Simulation summary

- MoOs3 (Pmmn, No. 59), (100) in-plane biaxial strain of +0.75%: r2SCAN+SOC mean density of states in a window of roughly ±0.2 eV centred on EF 0.750 states/eV per atom, strain-induced change in total energy 3.691 meV/atom, average in-plane normal stress (+ tensile, − compressive) 5.370 GPa
- Nb2Co3Ir (R-3m, No. 166): MS-B86bl mean density of states in a window of roughly ±0.2 eV centred on EF 1.456 states/eV per atom
- SrPbSSe (R3m): RPA@r2SCAN (remark: doubtful: it includes the strain energy of another functional's geometry) E_f -1.55 eV/atom
- ordered Al2BiSe0.5S0.5 (I-4m2, No. 119): PBEsol mean atomic volume 21.9 Å3/atom
- zirconium monogermanide (ZrGe) (P6_3/mmc, No. 194), wurtzite-type initial configuration: SOGGA mean density of states in a window of roughly ±0.2 eV centred on EF 0.182 states/eV per atom, ΔE (vs. Pnma phase) 624.3 meV/atom
- ordered InP0.5As0.25Sb0.25 (P3m1, No. 156): PBEsol+D3 mean atomic volume 28.3 Å3/atom
- Sr2SH2 (P-3m1): PBEsol stiffness matrix element C13 29.25 GPa, stiffness matrix element C33 82.02 GPa, stiffness matrix element C44 31.93 GPa, median optical transition energy 6.357 eV, polycrystalline Poisson's ratio ν (Hill average) 0.238, polycrystalline longitudinal sound velocity 4.941 km/s
- PtCu6Al7 (P2/m): BEEF-vdW mean density of states in a window of roughly ±0.4 eV centred on EF 0.266 states/eV per atom